According to harmonic transition-state theory on rev-vdW-DF2, the decomposition of adsorbed SiFI3 to adsorbed SiFI2 and adsorbed I on silicon-terminated HfSi(210) (indexed with b < c < a) (remark: this method missed its lab check on barriers; an adsorbate has partly split; it probably has a faster way to split; no saddle, as the path falls straight to the products) has a base-10 logarithm of the forward reaction rate constant in s⁻¹ at 200 °C of 11.7, a base-10 logarithm of the forward reaction rate constant in s⁻¹ at 300 °C of 11.7 and a base-10 logarithm of the forward reaction rate constant in s⁻¹ at 400 °C of 11.8.

At the DD-PBE0 level, H interstitial in amorphous In-Ga-Zn-O (In:Ga:Zn = 5:1:3) (structure 4, 168 atoms per cell, EF = EC, μ = ½E(H2)) (remark: a learned potential made the glass; the activation energy is too high, to judge by measurements) shows a combined formation (lowest) and long-range migration energy, E_f + Eb, in the +1 charge state of 0.17 eV.

According to r2SCAN+rVV10, the etch step (*N)2SiF2 + HF(g) → (*N)SiF3 + *NH (HF breaking the Si-N back bond; once the site has reacted with 1 HF; the site also has a dative bond to *NH2) on β-Si3N4(0001) with 6.0 NH2 and 6.0 NH per nm² (1.50 nm² cell) (remark: not checked against measurements; other bonds change too) has a reaction energy ΔE = E(product) − E(separated reactants), most favorable site found of -1.63 eV.

According to DD-PBE0 on HSE06 geometries, a complex of Y replacing Zr and Y replacing Hf in HfZrO4 (Pc) (polar orthorhombic phase, Hf and Zr in alternate (001) planes, charge -1, spin 1/2, about C1 symmetry, nucleus: O with 1 Hf at 2.06 Å, 1 Zr at 2.11 Å and 2 Y at 2.20 to 2.98 Å, 2.66 Å from the atom with the most spin) (remark: this charge is never the stable one) has an isotropic hyperfine interaction with the oxygen-17 nucleus of -9.21 MHz, an electron–nuclear dipolar coupling constant T for ¹⁷O (A∥ = A_iso + 2T) of -10.1 MHz, a ¹⁷O quadrupole coupling constant of 1.44 MHz and a Voronoi spin population of the atom of 0.059 electrons.

According to rev-vdW-DF2//r2SCAN+rVV10, the reaction Sn (second layer) + Ge (top layer) → Sn (top layer) + Ge (second layer) (direct exchange between the top two layers; the two bonded atoms swap places directly, with no adatom or vacancy to help) on bare germanium (001) wafer surface, 2×1 reconstructed (2.56 nm² surface cell) (remark: not checked against measurements; a bare dimer is flat rather than buckled in some state; a structure isn't fully relaxed; its electronic state is in doubt) has an activation energy (largest minimum-to-saddle rise) of 1.01 eV and a reverse activation barrier, largest minimum-to-saddle rise of 1.22 eV.

According to detailed balance with unit sticking on optB88-vdW//rev-vdW-DF2, Al(CH3CH(CH2)CH3)2(acac) adsorbed on Al/Cu-terminated θ-CuAl2(101) (acac: acetylacetonate) (remark: the same calculation in rev-vdW-DF2 missed its lab check on binding energies) has a log10 of the desorption rate constant in s⁻¹ at 200 °C of 6.0, a log10 of the desorption rate constant in s⁻¹ at 300 °C of 8.5 and a log10 of the desorption rate constant in s⁻¹ at 400 °C of 10.3.

According to B3LYP-D4/C-PCM, the third reaction intermediate for OH⁻-induced rupture of the Ge-Si bond in a GeH2F-SiH3 cluster representing SiGe, in aqueous solution (3 further explicit waters, etchant at 1 mol/L, associative path; at this point: with the bond broken and a new group on the center) has a length of the Ge–Si bond to the leaving group of 4.470 Å.

According to optB88-vdW//rev-vdW-DF2, the bond scission of adsorbed HCOOH that gives CHOH* and O* on rhodium (100) (remark: the same calculation in rev-vdW-DF2 missed its lab check) has an activation barrier relative to the adsorbed reactant of 0.87 eV and a transition-state energy relative to the gas-phase reactant of 0.04 eV.

At the DFT (r2SCAN) level, Be-doped Σ9 (114)[1-10] symmetric tilt grain boundary in bcc Mo (area per solute atom of 0.84 nm²) (remark: only its sign was checked against measurements) shows a Rice-Wang change in work of separation per solute atom, solute at its most stable site on either fracture surface (negative if embrittling) of -0.30 eV and a work of separation with solute minus that without, per area (solute at the most stable site of either fracture surface) of -0.06 J/m2.

At the r2SCAN on r2SCAN+rVV10 geometries level, a Cl atom (in Cl5W; bonded to W; Cl-W 2.34 Å) of reacted WCl6 (split into Cl5W (on Hf and O) and Cl (on Hf)) on amorphous HfO2 bearing 6.7 OH groups per square nanometer (adsorbate coverage of 0.84 per nm²) (remark: one small patch, and a learned potential made the glass; other products may be lower) shows a ground-state Bader charge of Cl of -0.51 e.

At the PBE0-D3(BJ)/SMD//B3LYP-D4 level, the aqueous cleavage of the Si-N bond of Si(OPO(OH)2)(OH)2-NHSiH3 (a cluster model of nitride in phosphoric acid) by H3PO4 with H3O⁺ (1 M pre-complexed etchant, +3 explicit H2O, associative route) (remark: this method missed its lab check; ωB97M-V's Si-N barriers are far below those from measured etch rates) shows an effective activation Gibbs energy at 25 °C (maximum rise above the lowest preceding minimum, reactants included) of 27.9 kJ/mol and a per-bond log10 TST rate (rate in s⁻¹) for 1 M preassociated etchant at T = 25 °C of 7.9.

According to PBEsol on HSE06 geometries, a complex of Zn replacing Al and Zn replacing Al in α-Al2O3 (charge -1, spin 1/2, about C1 symmetry, nucleus: O with 3 Al at 1.83 to 1.96 Å and 1 Zn at 2.14 Å, 2.48 Å from the atom with the most spin) (remark: HSE06, which gave the structure, may spread the hole too far) has an isotropic hyperfine interaction with the oxygen-17 nucleus of -14.5 MHz, an electron–nuclear dipolar coupling constant T for ¹⁷O (A∥ = A_iso + 2T) of -19.7 MHz, a ¹⁷O quadrupole coupling constant of 1.87 MHz and a Voronoi spin population of the atom of 0.123 electrons.